Q: What does DFT-r2SCAN give for an interstitial Ta atom in OSG (SiCOH) with two methyl groups per three Si atoms (q = +1, ensemble mean over amorphous models, lowest-energy site in each) (remark: this method missed its lab check; the glass is a bond-switching model)?
A: The nearest-neighbor distance of Ta is 1.73 Å.

Task: estimate the DFT-r2SCAN result for a single interstitial Ta atom in a-Si3N4 (q = +4, ensemble mean over amorphous models, lowest-energy site in each) (remark: this method missed its lab check; a learned potential made the glass; the guest binds to a flaw of the glass in some cells).
Answer: nearest-neighbor distance of Ta 1.98 Å